First-principles data

Compound; Symmetry; Method; Remark; Mean atomic volume [Å^3/atom]
Mg₄CdSnS₆; P2/m, no. 10; HSE; -; 19.2
Hf₃Cr₂C₂N₃; I4mm, no. 107; PET-OMat-S (machine-learned potential); -; 11.1
Ti6CuRhPt4; Cmmm; GGA-PBEsol; doubtful: it relaxed to a cell whose proportions differ from the given one's by over 8%; 14.7
Tl₂MgBr₂Cl₂; I4/mmm, no. 139; r²SCAN; -; 29.4